Calculations on MoW2Ta in P2/m (under uniaxial strain of -2% in the [010] direction) with EAM (force field) yield an elastic strain energy of 6.746 meV per atom and a stress along the uniaxial loading direction (positive for tension) of -6.582 GPa.
Calculations on Ge2Si in P3m1 (under uniaxial strain of -0.75% in the [11-20] direction) with PBEsol yield an elastic strain energy of 0.554 meV per atom and a stress along the uniaxial loading direction (positive for tension) of -1.047 GPa.
Calculations on HfSnSi2O8 in I-4m2 (-1.5% biaxial strain in the (001) plane, other dimensions held) with MACE-MPA-0 (machine-learned potential) yield an elastic strain energy of 7.059 meV per atom and an avg. in-plane stress (+ = tension) of -7.184 GPa.
Calculations on ZnNa2Ge in Cmcm (+1.2% [010]/[100] shear strain) with PET-MAD-S 1.6 (machine-learned potential) yield an elastic strain energy of 0.096 meV per atom and a shear stress τ of 0.121 GPa.